Calculated properties

Crystal & Space group & Case & Functional & Remark & Electron affinity [eV] \\
\hline
orthorhombic ZnMg$_{2}$SSe$_{2}$(100) slab & #36 & slab thickness = 18.5 Å & HSE06 hybrid DFT & - & 3.1 \\
Y$_{2}$CF$_{2}$ & - & (11$\bar{2}$0) slab, about 7 Å thick, orientation given in the ordered crystal's axes, with bismuth in place of the outermost yttrium & r2SCAN meta-GGA & - & 2.7 \\
Al4PAsSb2 & Cm & (010) surface, 6.2 Å film & HSE06 hybrid DFT & - & 4.9 \\
orthorhombic CaBa$_{2}$F$_{6}$(010) slab & #71 & slab thickness = 5.9 Å & r2SCAN meta-GGA & - & 1.9 \\
tetragonal CrCu$_{2}$S$_{4}$ & #111 & two-dimensional crystal, layer number N = 1 & mTASK & - & 5.0 \\
tetragonal RuRb$_{2}$Cl$_{4}$Br$_{2}$(100) slab & #139 & slab thickness = 3.6 Å & HSE06 hybrid DFT & - & 5.1 \\
orthorhombic RhInO$_{3}$(100) slab & #62 & slab thickness = 5.4 Å & DFT (PBEsol) & - & 5.2 \\
CsSnSbBr6 & P312 & (11-20) surface, 3.7 Å film & N12-SX & - & 3.3 \\
trigonal CdNa$_{2}$STe(11$\bar{2}$0) slab & #156 & slab thickness = 11.4 Å & HSE06 hybrid DFT & - & 2.7 \\
InSb5Te9 & Cm & sheet, 2 layers & HSE06+D3 & doubtful & 4.6 \\
PtTe2 & P63mc & sheet, 1 layer & SG4 & - & 3.9 \\
monoclinic Ga$_{3}$InP$_{2}$As$_{2}$(010) slab & #8 & slab thickness = 10.0 Å & DFT (PBEsol) & - & 4.3 \\
BiAgBaS3(100) surface & P2_1/m, #11 & 8.2 Å film & HSE06 hybrid DFT & - & 4.5 \\
GaIn$_{7}$Se$_{8}$ & - & neutral selenium on the indium site (site 1 of 3) in a sheet, 32-site supercell & DFT (PBEsol) & doubtful & 5.4 \\
orthorhombic silver tetrathioarsenate (Ag$_{3}$AsS$_{4}$) & #31 & (100) face, slab thickness = 3.9 Å & r2SCAN+D3(BJ)-ATM & - & 3.9 \\
trigonal tricalcium dinitride (Ca$_{3}$N$_{2}$) & #164 & (11$\bar{2}$0) face, slab thickness = 11.5 Å & DFT (PBEsol) & - & 2.1 \\